Within HSEsol, La2Ru2GeSi (P4mm) (at 4 GPa) is found to have a theoretical electronic band gap of 0.00 eV. SmCu2Ge2 (I4/mmm) was studied in HISS (remark: not the ground state), where its total magnetic moment per atom equals 1.18 μ_B/atom. MgLaPtGe2 (I-4m2) was studied in DFT-PBEsol, where its E_form equals -0.85 eV per atom. Within DFT (r2SCAN), AuSn2 (R-3m) (+2.25% shear strain between [11-20] and [0001]) is found to have an average nearest-neighbor distance of 2.886 Å, a shortest Sn–X distance (X in the first shell) of 2.886 Å and a longest Sn bond length in the first coordination shell of 3.464 Å. Zn6S5Te (Cm) was studied in hybrid DFT (HSE06), where its theoretical lowest direct bandgap equals 1.868 eV. Within DFT (r2SCAN), Cd4SSe3 (Pmn21) (at 3 GPa) (remark: without LO-TO splitting) is found to have a highest optical phonon frequency at Γ of 287 cm-1. SnGeO4 (Cmmm) was studied in DFT (r2SCAN) (remark: without LO-TO splitting), where its highest optical phonon frequency at Γ equals 808 cm-1. Mg4RhAg (P4/mmm) was studied in WC, where its density of states within about 0.2 eV of the Fermi energy equals 0.283 states/eV per atom. Hf6N2O (P-31m) was studied in DFT-PBEsol, where its density of states within about 0.2 eV of the Fermi energy equals 0.655 states/eV per atom, its Voigt–Reuss–Hill shear modulus equals 113.7 GPa, its Young's modulus E in the Hill approximation equals 284.6 GPa, its C11 equals 365.6 GPa, its C12 equals 88.79 GPa and its C13 equals 111.0 GPa. Within DFT-PBEsol, PoGa2S4 (I4/m) (+2.4% biaxial strain in the (001) plane) is found to have a theoretical lowest direct bandgap of 1.946 eV. WTaNbMo3 (Cmm2) was studied in PET-MAD-S 1.6 (machine-learned potential) (remark: without LO-TO splitting), where its highest optical phonon frequency at Γ equals 208 cm-1. Mo2Ru3 (I4/mmm) was studied in r2SCAN+SOC, where its theoretical electronic band gap equals 0.00 eV.